Within r2SCAN ΔSCF on r2SCAN+rVV10 geometries, a surface Si atom (bonded to 3 O, and to O of the adsorbate; 1.3 Å below the adsorbate-free surface's top heavy atom) beside reacted CO2 (inserted into a surface Si-O bond) on dried non-crystalline SiO₂ with strained, surface-exposed Si and free OH at an areal density of 1.4 nm⁻² (at a coverage of 0.69/nm²) (remark: its lab check passed, but had no case like this; one small patch, and a learned potential made the glass; the surface is metastable, as it has a lower form; other products may be lower) is found to have a Si 2p3/2 core-level binding energy (CLBE, from the surface's pre-adsorption vacuum level, aligned to one measured peak) of 108.73 eV, an EB(Si 2p3/2) − EB(substrate Si 2p3/2) of -0.08 eV, an initial-state contribution to the Si 2p3/2 core-level shift relative to the substrate peak of -0.32 eV and a ΔBE_final(Si 2p3/2) vs. substrate peak of 0.24 eV.

Within r2SCAN ΔSCF on r2SCAN+rVV10 geometries, a surface Si atom (bonded to 3 Si, and to Al of the adsorbate; 0.1 Å below the adsorbate-free surface's top heavy atom; one of 2 alike) beside reacted AlEt3 (split into C4H10Al (on Si) and C2H5 (on Si)) on bare Si(100), with buckled dimers (p(2×2)) (coverage 0.85 per nm²) (remark: its lab check passed, but had no case like this; other products may be lower) is found to have a Si 2p3/2 core-level binding energy (CLBE, from the surface's pre-adsorption vacuum level, aligned to one measured peak) of 103.64 eV, an EB(Si 2p3/2) − EB(substrate Si 2p3/2) of -0.60 eV, an initial-state contribution to the Si 2p3/2 core-level shift relative to the substrate peak of -0.62 eV and a ΔBE_final(Si 2p3/2) vs. substrate peak of 0.02 eV.